First-principles data

[BEEF-vdW] W2Mo2Ru10AgIr in Imm2 (remark: doubtful: it includes the strain energy of another functional's geometry): alloy formation enthalpy from the Amm2 parent compounds WMoRu5Ag and WMoRu5Ir = -10.32 meV/atom